Computed values

- Ru₄CuAl₅ (#123): BLYP density of states within about 0.2 eV of the Fermi level 0.594 states/eV per atom
- TiNiCu₂ (#11), -0.5% biaxial strain parallel to (001): r²SCAN density of states within about 0.2 eV of the Fermi level 0.601 states/eV per atom, energy relative to the unstrained cell 0.572 meV/atom, mean in-plane stress, positive in tension -1.445 GPa
- MgRhSi₂ (#11): PBEsol density of states within about 0.2 eV of the Fermi level 0.331 states/eV per atom, shear modulus (Hill average) 34.29 GPa, Young's modulus (Hill average) 93.48 GPa, Poisson's ratio (Hill average) 0.363, longitudinal speed of sound in a polycrystal 5.760 km/s, transverse speed of sound in a polycrystal 2.672 km/s
- ordered Hf₀.₅Zr₀.₅N (#166): r²SCAN density of states within about 0.2 eV of the Fermi level 0.307 states/eV per atom, mean Fermi velocity 8.367 10⁵ m/s, energy relative to the P-6m2 structure -45.33 meV/atom
- Y₅CSe₄ (#87): PBEsol density of states within about 0.2 eV of the Fermi level 0.432 states/eV per atom
- CaNbO3 (Pm-3m), on the lattice of CaVO3: optB88-vdW density of states within about 0.2 eV of the Fermi level 0.198 states/eV per atom
- Ga₄NAs₃ (#8): r²SCAN density of states within about 0.2 eV of the Fermi level 0.029 states/eV per atom
- Np₂Pt₂Tl (#127): LDA (remark: not the ground state) density of states within about 0.2 eV of the Fermi level 3.363 states/eV per atom, spin polarisation near the Fermi level 81.09 %, largest spin moment on one atom 3.226 μB
- LaAu₆Si₂ (#123), -1.6% biaxial strain parallel to (001): PBEsol density of states within about 0.2 eV of the Fermi level 0.328 states/eV per atom, mean in-plane stress, positive in tension -1.444 GPa
- ScTi3Si2 (Fmm2): r²SCAN density of states within about 0.2 eV of the Fermi level 0.765 states/eV per atom
- Ta₄Pt₅ (#139): r²SCAN density of states within about 0.2 eV of the Fermi level 0.901 states/eV per atom
- AgZnGa₂ (#63): r2SCAN+SOC density of states within about 0.2 eV of the Fermi level 0.276 states/eV per atom